Calculated properties

monoclinic hafnium oxide [P2_1/c, No. 14], Br at the O position (Br_O), charge +2, spin 1/2, on the O site with 3 Hf at a mean 2.08 Å, about C1 symmetry, nucleus: O with 3 Hf at 2.12 to 2.30 Å and 1 Br at 2.34 Å, with the most spin / r2SCAN on HSE06 geometries (remark: this charge is never the stable one; in a test radical the isotropic part was over 25% off the all-electron value) / ¹⁷O Fermi contact term: -78.1 MHz / A_dip(¹⁷O) (A∥ = A_iso + 2A_dip): -83.9 MHz